DFT results

HSE06 on r2SCAN geometries run on hexagonal gallium nitride in P63mc, Ga-site Al at a full basal ⟨a⟩ screw dislocation, Burgers vector 1/3⟨11-20⟩, line along ⟨11-20⟩, core structure: shuffle set, in the middle of a six-membered ring, one defect per 12.7 Å of line (remark: the same calculation in r2SCAN missed its lab check in Si) finished: binding energy to the dislocation (positive if they attract, Fermi level 0.16 eV above the valence band) = -0.01 eV, binding energy to the dislocation (positive if they attract, Fermi level 2.98 eV above the valence band) = -0.01 eV
CCSD(T)//ωB97X-D3(BJ) run on the gas-phase dissociative electron attachment e⁻ + MoSCl2 → MoCl2 + S⁻ (remark: not checked against measurements; some of this molecule's thresholds have a large triples correction) finished: thermochemical threshold energy at 0 K = 2.65 eV
rev-vdW-DF2 run on Ir(MeCp)(cod) adsorbed on Ir(111), cod: 1,5-cyclooctadiene finished: zero-point energy change on adsorption = -0.1 eV, net Bader charge on the adsorbate = 0.36 e, work function change on adsorption (one adsorbate per 1.61 nm²) = -1.64 eV, highest harmonic wavenumber of the adsorbate = 3131 cm-1
HISS run on oxygen-vacancy–chlorine complex near the interface of an amorphous SiO2 film on amorphous InGaZnO4, at a depth of 2.2 Å in amorphous InGaZnO4 from interface 1 (remark: one site in one model; not checked against measurements) finished: binding energy (positive if bound) relative to a free Cl atom (charge +1 before and after) = 4.63 eV, binding energy (positive if bound) relative to a free Cl atom (Fermi level at the CBM of amorphous InGaZnO4) = 3.42 eV